Task: estimate the TASK result for an interstitial H defect in the near-interface region of model 2 of the SiO₂/Si(001) stack (depth 1.9 Å in Si (interface 2), bonded to 2 Si in charge state +1 and to 1 Si in charge state -1) (remark: one site in one model; the same calculation in HSE06 missed its lab check).
Answer: U_eff (q = 0) 0.21 eV

Q: What does HISS give for oxygen interstitial (O_i) in a-In-Ga-Zn-O with In:Ga:Zn = 4:2:3 (site hosting a peroxide anion at net defect charge 0, cation–O distances 1.92 Å (Ga) and 2.08 Å (Zn) for one atom, 1.94 and 1.99 Å (both Zn) for the other) (remark: a learned potential made the glass; not checked against measurements, and a related check on crystals missed; a single hole may be bound too weakly; one site in one model)?
A: The effective U of the defect is -0.84 eV.

Task: estimate the TASK result for an N vacancy near the interface of Si2N2O on Si(001) (0.7 Å into the amorphous Si2N2O from interface 2, at a site bonded to 3 Si) (remark: one site in one model; the defect moves or rebonds away from this site; the same calculation in HSE06 missed its lab check).
Answer: U_eff (q = 0) -0.23 eV

Task: estimate the r2SCAN result for the N_O defect in a-In-Ga-Zn-O with a cation ratio of In:Ga:Zn = 2:2:1 (site: O, original bonds: O–Ga 1.83 Å, O–Ga 1.87 Å, O–In 2.19 Å) (remark: a learned potential made the glass; not checked against measurements, and a related check on crystals missed; a single hole may be bound too weakly; one site in one model).
Answer: effective U of the defect 0.30 eV

Q: What does TASK give for V_C near the interface of SiO₂ on the polar faces of 4H-SiC (0.6 Å into 4H-SiC from interface 2 (C face, (0001̄), 4H-SiC/SiO₂), site bonded to 4 Si) (remark: one site in one model; the defect moves or rebonds away from this site; the same calculation in HSE06 missed its lab check)?
A: The U_eff (q = +1) is 0.49 eV and the U_eff (q = 0) is 1.13 eV.

Task: estimate the r2SCAN result for nitrogen substituting for oxygen in amorphous Ga₂O₃ (site: O, original bonds: O–Ga 1.84 Å, O–Ga 1.84 Å, O–Ga 1.91 Å) (remark: a learned potential made the glass; not checked against measurements, and a related check on crystals missed; a single hole may be bound too weakly; one site in one model; may include the glass's own relaxation).
Answer: effective U of the defect 1.07 eV

Task: estimate the HISS result for the N dopant at the O site of amorphous In-Zn-O with cation ratio In:Zn = 1:3 (fourfold oxygen site, bonds of 2.08, 2.11 and 2.35 Å to In and 2.15 Å to Zn before defect formation) (remark: a learned potential made the glass; not checked against measurements, and a related check on crystals missed; a single hole may be bound too weakly; one site in one model).
Answer: effective U of the defect -0.53 eV

Task: estimate the HISS result for interstitial H near the interface of amorphous HfO2 on amorphous InGa3Zn2O8 (3.8 Å into the amorphous HfO2 from interface 2, bonded to 1 O at charge +1, bonded to 3 Hf at charge -1) (remark: one site in one model; includes a wider rearrangement of the stack; the same calculation in HSE06 missed its lab check).
Answer: U_eff (q = 0) -3.83 eV

Task: estimate the HSE06 (relaxed in HSE06) result for a defect of charge +2 consisting of holes self-trapped as a peroxide in an amorphous oxide of indium, gallium and zinc in the atomic ratio 3:2:1 (avg. of sites at the VB top) (remark: a learned potential made the glass; not checked against measurements, and a related check on crystals missed).
Answer: effective U of the defect -0.60 eV

Task: estimate the HSE06 result for the N dopant at the O site of amorphous In-Ga-O with cation ratio In:Ga = 1:1 (site: O, original bonds: O–Ga 1.88 Å, O–Ga 1.90 Å, O–In 2.18 Å) (remark: a learned potential made the glass; not checked against measurements, and a related check on crystals missed; a single hole may be bound too weakly; one site in one model; may include the glass's own relaxation).
Answer: effective U of the defect -0.89 eV

Task: estimate the DD-PBE0 result for a peroxide defect (q = +2) formed by hole self-trapping in amorphous Ga-Zn oxide with Ga:Zn = 1:2 (in a few-Å radius around an O site at the VB edge, original nearest neighbors Zn 1.81 Å, Zn 1.89 Å, Zn 1.89 Å) (remark: a learned potential made the glass; not checked against measurements, and a related check on crystals missed; a single hole may be bound too weakly; one site in one model; includes a lasting rearrangement of the glass; a lower form of another sort isn't counted).
Answer: effective U of the defect -0.99 eV

Q: What does HSE06 give for an O vacancy near the interface, SiO₂ on Si₃N₄ (interface 1, depth 0.4 Å into a-SiO₂, 2 silicon neighbors) (remark: one site in one model; not converged with the cell's size; this method missed its lab check)?
A: The U_eff (q = +1) is -0.64 eV.

Q: What does HSE06 give for interstitial O in amorphous Ga-Zn oxide (Ga:Zn = 5:1) (at a site where it rests at charge 0 as a peroxide ion, with O bonded to Ga at 1.90 Å, Ga at 2.23 Å, Zn at 2.36 Å, and O bonded to Ga at 1.96 Å, Ga at 2.08 Å) (remark: a learned potential made the glass; not checked against measurements, and a related check on crystals missed; a single hole may be bound too weakly; one site in one model)?
A: The effective U of the defect is -0.72 eV.

Q: What does r2SCAN give for amorphous In-Ga-O (In:Ga = 1:2) containing one interstitial O₂ molecule (void-adjacent site where it sits as triplet O₂ in charge state 0, neither O bonded to a metal) (remark: a learned potential made the glass; not checked against measurements, and a related check on crystals missed; one site in one model; includes a lasting rearrangement of the glass)?
A: The effective U of the defect is 0.12 eV.

Q: What does HSE06 (relaxed in HSE06) give for the N_O defect in amorphous InGaZnO₄ with a low mass density of 5.24 g cm⁻³ (site: O, original bonds: O–Ga 1.82 Å, O–Ga 1.89 Å, O–Zn 2.03 Å) (remark: a learned potential made the glass; not checked against measurements, and a related check on crystals missed; one site in one model)?
A: The effective U of the defect is 0.65 eV.

Q: What does HISS give for interstitial hydrogen near the Si₃N₄/Si(001) heterointerface (0.3 Å into the Si from interface 2, bonded to 1 N at charge +1, bonded to 1 N at charge -1) (remark: one site in one model; the H stays a proton, with its electrons on the stack's own atoms; the same calculation in HSE06 missed its lab check)?
A: The U_eff (q = 0) is 0.56 eV.

Task: estimate the HISS result for amorphous indium zinc oxide (In:Zn = 1:2 in atomic ratio) with interstitial oxygen (at a site where it rests at charge 0 as a peroxide ion, with O bonded to In at 2.18 Å, In at 2.23 Å, In at 2.32 Å, and O bonded to Zn at 2.02 Å, Zn at 2.05 Å, Zn at 2.27 Å) (remark: a learned potential made the glass; not checked against measurements, and a related check on crystals missed; a single hole may be bound too weakly; one site in one model; includes a lasting rearrangement of the glass; a lower form of another sort isn't counted).
Answer: effective U of the defect -1.45 eV

Task: estimate the HSE06 result for near-interface oxygen vacancy in a-Al₂O₃/a-SiO₂ (interface 2, depth 3.0 Å into a-SiO₂, 2 silicon neighbors) (remark: one site in one model; not converged with the cell's size; this method missed its lab check).
Answer: U_eff (q = +1) -0.21 eV

Q: What does r2SCAN give for O interstitial near the amorphous HfO₂/amorphous InGaZnO₄ interface (1.8 Å into the amorphous HfO2 from interface 1, bonded to 3 Hf at charge +2, bonded to 1 Ga + 2 Hf + 1 In at charge -2) (remark: one site in one model; the defect moves or rebonds away from this site; its depth differs with its charge; the same calculation in HSE06 missed its lab check)?
A: The U_eff (q = -1) is -1.54 eV.

Q: What does TASK give for interstitial H near the interface of amorphous Al2O3 on β-Ga2O3(-201) (5.3 Å into the amorphous Al2O3 from interface 1, bonded to 1 O at charge +1, bonded to 2 Al at charge -1) (remark: one site in one model; the same calculation in HSE06 missed its lab check)?
A: The U_eff (q = 0) is -4.63 eV.

Q: What does DD-PBE0 give for N on O's site in amorphous In-Ga-Zn oxide (In:Ga:Zn = 10:1:1) (at an O site originally bonded to Ga at 1.84 Å, Ga at 1.86 Å, Zn at 1.94 Å) (remark: a learned potential made the glass; not checked against measurements, and a related check on crystals missed; a single hole may be bound too weakly; one site in one model; includes a lasting rearrangement of the glass)?
A: The effective U of the defect is 0.05 eV.

Task: estimate the HSE06 result for an O vacancy near the interface of Al2O3 on GaN(0001) (1.1 Å into the amorphous Al2O3 from interface 1, the Ga face, (0001), of GaN against Al2O3, at a site bonded to 2 Al + 1 Ga) (remark: one site in one model; includes a wider rearrangement of the stack; not converged with the cell's size; a lower structure may be missing; this method missed its lab check).
Answer: U_eff (q = +1) -0.20 eV

Task: estimate the TASK result for an O vacancy near the interface of a HfO₂ and SiO₂ bilayer on Si(110), HfO₂ outermost (2.2 Å into the amorphous SiO2 from interface 2, the first interface of SiO2 with HfO2, at a site bonded to 1 Hf + 1 Si) (remark: one site in one model; the same calculation in HSE06 missed its lab check).
Answer: U_eff (q = +1) 0.51 eV

Task: estimate the DD-PBE0 result for the N_O defect in a-In-Ga-Zn-O with a cation ratio of In:Ga:Zn = 2:1:2 (original local environment of the O site: 1 Ga at 1.94 Å, 2 Zn at 1.98 and 1.99 Å, 1 In at 2.22 Å) (remark: a learned potential made the glass; not checked against measurements, and a related check on crystals missed; a single hole may be bound too weakly; one site in one model; includes a lasting rearrangement of the glass).
Answer: effective U of the defect -0.41 eV